Simulation summary

gas-phase dissociation MoCl3(OEt) → MoCl3 + OEt by ωB97M-V//ωB97X-D3(BJ) (remark: not checked against measurements; a structure keeps a stray imaginary mode) -> bond dissociation energy at 0 K 3.19 eV
interstitial H atom in the vicinity of the a-Al2O3/a-In3GaZn2O8 interface, 0.5 Å deep in the amorphous In3GaZn2O8 measured from interface #1, number of bonds: 1 to O for charge +1 e, 1 to In and 1 to Zn for charge -1 e by HSE06 hybrid DFT (remark: one site in one model; a metastable level; the glass itself may hold the carrier; this method missed its lab check) -> 0/-1 trap level above the valence band edge of amorphous In3GaZn2O8 1.45 eV, (0/-1) charge transition level below the CBM of amorphous In3GaZn2O8 0.82 eV, 0/-1 trap level above the valence band edge of amorphous Al2O3 1.27 eV, (0/-1) charge transition level below the CBM of amorphous Al2O3 4.16 eV
a-Al2O3 slab with 7.2 surface OH per nm², reaction [C2H5O]* + Mo(CO)6 → [C2H5O]Mo(CO)5* + CO at a full inhibitor layer of ethanol (bound by EtOH + OH* → C2H5O* + H2O; 5.4 per nm²), less one molecule per cell,, simulation cell cross-section 1.11 nm² by r2SCAN+rVV10 (remark: one patch of a glass that a learned potential made; the slab has a lower form) -> q_Bader of the reacting O atom at the transition state -1.36 e, q_Bader of the reacting Mo atom at the transition state 1.47 e, q_Bader of the reacting C atom at the transition state 1.16 e
dissociation of H from adsorbed SiHOC(CH3)(CHC(CH3)(O)), leaving SiOC(CH3)(CHC(CH3)(O))* with H* also adsorbed, at Ru(10-15) by r2SCAN+rVV10//rev-vdW-DF2 (remark: the same calculation in rev-vdW-DF2 missed its lab check; a bond is so stretched that an adsorbate may be little more than its pieces) -> intrinsic activation energy of the surface step, from the adsorbed reactant 0.17 eV
V_O+2H complex in a-InZnO (In:Zn = 1:3), site-averaged by r2SCAN + transition-state theory (remark: a learned potential made the glass; not checked against measurements) -> lg(k/s⁻¹) for the lowest-barrier H jump from metal to metal at 100 °C in charge state 0 4.0, lg(k/s⁻¹) for the lowest-barrier H jump from metal to metal at 250 °C in charge state 0 6.7, lg(k/s⁻¹) for the lowest-barrier H jump from metal to metal at 400 °C in charge state 0 8.1
amorphous In-Ga oxide (In:Ga = 1:5), Ga atom (bonded to 5 O; 3.42 Å from the defect) at an O vacancy holding two H (charge +2; as one H on metal and a hydroxyl; the missing O was bonded to 3 Ga; nearest metals Ga at 2.0 Å, Ga at 2.2 Å, Ga at 2.6 Å, Ga at 3.2 Å and Ga at 3.4 Å) by HSE06 on r2SCAN geometries (remark: such values missed their lab check; a learned potential made the glass) -> C_Q (e²qQ/h) of ⁷¹Ga 11.1 MHz
the gas-phase dissociative ionization e⁻ + GeH2Cl → GeHCl⁺ + H + 2 e⁻ by r2SCAN-D4//ωB97X-D3(BJ) (remark: not checked against measurements) -> 0 K thermochemical threshold energy 11.28 eV
isolated neutral Cl–I diatomic system, lowest electronic state found, relative to the separated-atom limit by scalar-relativistic MP2 (remark: not checked against measurements) -> interaction energy ΔE_int at 0.4 Å 2966.4 eV, interaction energy ΔE_int at 0.45 Å 2160.5 eV, interaction energy ΔE_int at 0.5 Å 1624.5 eV, interaction energy ΔE_int at 0.6 Å 964.3 eV, interaction energy ΔE_int at 0.7 Å 579.1 eV, interaction energy ΔE_int at 0.8 Å 365.8 eV
N at the Σ17 (530)[001] symmetrical tilt grain boundary in body-centred cubic Mo, areal solute density 1/0.87 nm⁻² by r2SCAN meta-GGA (remark: this method missed its lab check) -> ΔE_seg for the lowest-energy segregation site, bulk Mo interstitial reference (negative = attractive) -1.95 eV
the reaction cyclo[CH(CH2CH3)CH2CH2CH2CH2]* → cyclo[C(CH2CH3)CH2CH2CH2CH2]* + H* on Al-terminated RuAl(100) by r2SCAN+rVV10//rev-vdW-DF2 (remark: the same calculation in rev-vdW-DF2 missed its lab check) -> intrinsic activation energy of the surface step, from the adsorbed reactant 1.65 eV, Ea,app (from the gas-phase reactant) 1.08 eV
the aqueous cleavage of the Ge-Si bond of GeF3-SiH3 (a cluster model of SiGe) by water, 3 further explicit waters, in pure water, associative path by r2SCAN-D4/SMD//B3LYP-D4 (remark: this method missed its lab check) -> Gibbs free energy of the reactant complex relative to the separated reactants at 25 °C 11.5 kJ/mol, ΔG of the adduct intermediate with respect to the separate reactants at 25 °C 3.8 kJ/mol, free energy of the second transition state (Ge–Si bond breaking and 2 hydrogen transfers) with respect to the isolated reactants at 25 °C 157.5 kJ/mol, ΔG(separated reactants → product complex) at 25 °C -13.3 kJ/mol
GeS2 with an amorphous structure, reaction Ge-S + H2O → Ge-OH + H-S of one molecule with one Ge-S bond, at one 2.14 Å bond selected for low transition-state and product energies, attacked Ge coordinated by 3 S, leaving S by 2 Ge, Ge–S–Ge angle 100° by r2SCAN on r2SCAN+rVV10 geometries (remark: not checked against measurements; a learned potential made the glass) -> insertion energy of the intact molecule from the gas phase to a site beside the bond in the empty glass -1.26 eV
diamond cubic Si [Fd-3m], Al on Si's site next to interstitial Co, charge 0, spin 1, about C3v symmetry, nucleus: Si with 4 Si at 2.34 to 2.39 Å and 1 Co at 2.47 Å, 2.47 Å from the atom with the most spin, mean of 3 alike by PBEsol on HSE06 geometries (remark: the isotropic part lacks core polarization) -> ²⁹Si Fermi contact term -1.87 MHz, silicon-29 dipolar hyperfine coupling constant (A∥ − A_iso)/2 1.14 MHz
α-cristobalite SiO2(101) with 4.9 single silanols per nm², reaction O-SiMe3* + NH2 → O-SiMe2(CH2)* + NH3 (hydrogen abstraction by a radical; following O-H* + SiMe3(NMe2) → O-SiMe3* + HNMe2; the grafted Si is bonded to one O of the surface), 1.63 nm² cell by ωB97M-V//r2SCAN+rVV10 (remark: not checked against measurements) -> E_ads of the unreacted molecule (negative = bound) -0.42 eV, ΔE_rxn from the separated reactants to the separated products -0.33 eV, ΔE_rxn from the separated reactants to the adsorbed products, prior to desorption -0.47 eV, E_des of the gaseous product 0.15 eV
gaseous Ca(allyl), name: (allyl)calcium by ωB97M-V//ωB97X-D3(BJ) -> calcium 4s content of the orbital vacated by vertical electron removal 88 %, fraction of the orbital vacated by vertical ionization not spanned by the occupied free-atom shells 7 %, root-mean-square radius of the orbital emptied on vertical ionisation 2.3 angstrom
amorphous InGaZnO4 (cooled at 3 K/ps), O atom (bonded to 1 Ga and 3 Zn; 3.42 Å from the defect) at an O vacancy (charge +2; the missing O was bonded to 2 In and 1 Ga; nearest metals In at 2.5 Å, In at 2.6 Å, Ga at 2.6 Å, Ga at 3.2 Å and Zn at 3.2 Å) by LAK on r2SCAN geometries (remark: such values missed their lab check; a learned potential made the glass) -> ¹⁷O QCC (C_Q) -2.26 MHz
splitting of chemisorbed CH3NH2 into adsorbed CH3NH and a hydrogen adatom on Al-terminated Al3Ti(110) by RPBE//rev-vdW-DF2 (remark: not checked against measurements) -> ΔE_rxn (species adsorbed separately) -0.07 eV
BaTiO3 (perovskite), commensurate (001) film on SrVO3, space group P4mm, indexed on the pseudocubic cell with a ≤ b by DFT-LDA (remark: the same calculation in r2SCAN+rVV10 missed its lab check; the cell is polar, so this may be a frozen ferroelectric's response; r2SCAN+rVV10 missed a lab check of how strain shifts anatase's soft mode) -> frequency of the soft mode polarized along a 187 cm⁻¹, soft-mode wavenumber along b 187 cm⁻¹, frequency of the c-polarised soft phonon 172 cm⁻¹, fraction of the a-axis ionic permittivity due to the soft mode 0.11, soft-mode fraction of the ionic dielectric constant along b 0.11, soft-mode fraction of the ionic dielectric tensor component ε_ion,cc 0.57
Cl occupying the oxygen site in amorphous 2:1:2 In-Ga-Zn oxide, averaged over sites, EF = CBM, ½Cl2 and ½O2 references by r2SCAN meta-GGA (remark: a learned potential made the glass; not checked against measurements) -> E^f (q = +1) 1.70 eV
tetragonal (P4mm) BaTiO3(001) sandwiched between SrO-terminated SrRuO3(001) electrodes under short-circuit conditions, 17 cation planes thick, ending in TiO2, cubic perovskite SrRuO3 strained to fit the film, abrupt single-domain model, with Zr in place of all the outermost cations at its top interface by LDA on r2SCAN+rVV10 geometries (remark: not checked against measurements) -> energy difference between polarization states (up minus down) 0.04 J m⁻²
dissociation of CBrI into CI and Br in the gas phase by PBE0-D3(BJ)//ωB97X-D3(BJ) (remark: not checked against measurements) -> bond dissociation energy at 0 K 2.78 eV
C(0001) (graphite), one impact of a neutral 5 eV Ar atom, approach at 45° from perpendicular, extrapolated incoming path passing two first-layer C atoms at 1.90 and 0.92 Å, target temperature 0 K, depth increasing inward from the highest host atom by r2SCAN molecular dynamics (remark: one trajectory, not a mean) -> distance between the projectile and the closest atom at time 80.6 fs 2.87 angstrom, distance between the projectile and the closest atom at time 98.8 fs 3.13 angstrom, distance between the projectile and the closest atom at time 117 fs 3.32 angstrom, distance between the projectile and the closest atom at time 135.2 fs 3.49 angstrom, distance between the projectile and the closest atom at time 153.3 fs 3.70 angstrom
anatase TiO2 with 2 Hf for Ti in 8 formula units, one quasi-random cell, stress-free, space group C2/m, the ideal anatase cell's axes a ≤ b by DFT-LDA (remark: the same calculation in r2SCAN+rVV10 missed its lab check; functionals give different space groups) -> frequency of the soft mode polarized along a 116 cm⁻¹, soft-mode wavenumber along b 53 cm⁻¹, frequency of the c-polarised soft phonon 317 cm⁻¹, fraction of the a-axis ionic permittivity due to the soft mode 0.53, soft-mode fraction of the ionic dielectric constant along b 0.10, soft-mode fraction of the ionic dielectric tensor component ε_ion,cc 0.55
monoclinic (P21/c) ZrO2 with Y on 3.12% of the cation sites and F on 1.56% of the anion sites, stress-free, one quasi-random Zr31YO63F cell by r2SCAN+rVV10 -> mean static relative permittivity at constant strain 19.5, minimum principal value of the static relative permittivity tensor at fixed strain 16.0, intermediate principal component of the static permittivity tensor (clamped) 20.6, maximum principal value of the clamped static dielectric tensor (constant strain) 22.0